First-principles data

* 1H-CaAlSi(112̄0) slab, film thickness 12.6 Å: r²SCAN electron work function 4.26 eV